Simulation summary

Formula  Space group  Theory  ΔEg (DFT) on going to the chalcopyrite phase [eV]  Volume change on transformation to the chalcopyrite structure [%]
RbIrS2  R-3m  the relaxation of a second structure type (r²SCAN)  -1.49  17.4